Calculated properties

[r2SCAN+rVV10] La4Bi3 (No. 220): formation energy = -1.13 eV/atom
[r2SCAN+D4] CCl2F2 (No. 43): formation energy = -1.13 eV/atom
[r2SCAN+rVV10] As2S5 (No. 14): formation energy = -0.06 eV/atom; vs experiment: As2S5 (amorphous): formation enthalpy -146 kJ/mol (298.15 K)
[HSE06] AgAlSnTe4 (No. 82): formation energy = -0.37 eV/atom
[r2SCAN] Zr2Zn (No. 140): formation energy = -0.21 eV/atom
[r2SCAN] FeCoNi3 (No. 63): formation energy = -0.08 eV/atom
[r2SCAN] Mn2CoSn (No. 44): formation energy = -0.03 eV/atom
[r2SCAN] Y2Co3Al9 (No. 63): formation energy = -0.53 eV/atom
[r2SCAN] Hf6FeGa2 (No. 189): formation energy = -0.33 eV/atom
[r2SCAN] Sc4AsTe3 (No. 221): formation energy = -1.32 eV/atom
[r2SCAN] Sc6SbSe4 (Cmcm): formation energy = -1.54 eV/atom
[HSE06] Zn2HfO4 (C2/m): formation energy = -2.38 eV/atom
[r2SCAN+rVV10] B6As (R-3m): formation energy = -0.21 eV/atom
[r2SCAN+U] K3Mn2F7 (No. 139): formation energy = -3.02 eV/atom
[r2SCAN+rVV10] SiSe (Pnma): formation energy = 0.03 eV/atom
[r2SCAN+rVV10] AgPd3S4 (Pm-3n): formation energy = -0.27 eV/atom